DFT results

| compound | space group | system | functional | remark | result |
|---|---|---|---|---|---|
| the aqueous equilibrium [TiO(H2O)5]²⁺ + C3H4O4 ⇌ [TiO(C3H4O4)(H2O)4]²⁺ + H2O | - | ligand, in any protonation state: malonate | r²SCAN-D4/SMD//B3LYP-D4 with no outer waters | not checked against measurements, and ωB97M-V/SMD's mean absolute error on binding constants is 8.1 log units | log K value for the reaction at 25 °C -1.8 |
| Ge | - | substitutional Sn (Sn_{Ge}), electrically neutral, 1x10^20 defects/cc | r²SCAN + T-matrix and Boltzmann transport | this method missed its lab check | mean phonon-defect scattering rate at 0.5 THz (force-constant perturbation only) 0.0017 ns⁻¹; mean phonon-defect scattering rate at 1 THz (force-constant perturbation only) 0.030 ns⁻¹; mean phonon-defect scattering rate at 1.5 THz (force-constant perturbation only) 0.29 ns⁻¹; mean phonon-defect scattering rate at 2 THz (force-constant perturbation only) 6.0 ns⁻¹; mean phonon-defect scattering rate at 3 THz (force-constant perturbation only) 9.1 ns⁻¹; mean phonon-defect scattering rate at 4 THz (force-constant perturbation only) 2.0 ns⁻¹ |
| cyclic CCHCH(O)CHCH adsorbed on the Ir(211) surface | - | - | rev-vdW-DF2 | - | nearest surface Ir distance from adsorbate O 1.96 Å; nearest surface Ir distance from adsorbate C 2.10 Å; O–C bond distance in the adsorbate 1.42 Å; d_max(C-C) within the adsorbate 1.56 Å |
| reaction Ru(dmbd)(CO)3* + O* → Ru(dmbd)(CO)2* + CO2* on Ru(0001) precovered with 5.0 O per nm² | - | 1.59 nm² cell, dmbd: 2,3-dimethylbutadiene | harmonic transition-state theory on RPBE//rev-vdW-DF2 | only an estimate, as no saddle converged; may be too fast, as any rise to the separated fragments isn't counted | log10 of the site-normalized forward rate constant in s⁻¹ at unit coverages, 200 °C -4.9; log10 of the site-normalized forward rate constant in s⁻¹ at unit coverages, 300 °C -1.6; log10 of the site-normalized forward rate constant in s⁻¹ at unit coverages, 400 °C 0.8 |
| InGaZnO₄ | P2/m, monoclinic | Cr interstitial (Crᵢ), ordered cation arrangement, most stable configuration along its hopping path | PBEsol | depends on the cell's size; a rival form or path lies close; not checked against measurements | relaxation volume in charge state +3 with the Fermi level at the valence band maximum 27.3 Å3; relaxation volume (charge state +3, electron reservoir at the CBM) 37.3 Å3 |
| Si–O scission by 2 HF(aq) in the Si(OH)₃-OSi(OH)₃ cluster representing SiO₂ | - | extra explicit H2O: 3, etchant: 1 mol/L, preassociated, mechanism: associative | ωB97M-V/C-PCM//B3LYP-D4 | this method missed its lab check | complexation free energy at 25 °C (reactant complex minus separated reactants) 29.0 kJ mol⁻¹; activation free energy from the separated reactants to the first transition state (Si–F bond formation) at 25 °C 57.0 kJ mol⁻¹; G_rel of the intermediate (adduct, 25 °C, separated reactants as reference) 35.7 kJ mol⁻¹; Gibbs free energy of TS2 (Si–O bond cleavage with 2 H transfers) relative to the separated reactants at 25 °C 43.5 kJ mol⁻¹; Gibbs energy ΔG of the post-reactive complex relative to the reactants at infinite separation (25 °C) 19.8 kJ mol⁻¹ |
| gas-phase ion-pair formation e⁻ + BuPO3H2 → CH3CHCH2CH2P(O)(OH)2⁺ (rearranged) + H⁻ + e⁻ | - | parent molecule: butylphosphonic acid | CCSD(T)//ωB97X-D3(BJ) | not checked against measurements | thermochemical threshold at 0 K 9.10 eV |
| aqueous conversion of [Cu(C7H5O2)(H2O)2] (T-shaped, singlet, ligand bound by 1 carboxyl O) to [Cu(C7H5O2)(H2O)] (linear, singlet, ligand bound by 1 carboxyl O) | - | balanced by liquid water; ligand, in any protonation state: benzoate | r²SCAN-D4/SMD//B3LYP-D4 with no outer waters | not checked against measurements | ΔG°(25 °C) 0.5 kJ mol⁻¹ |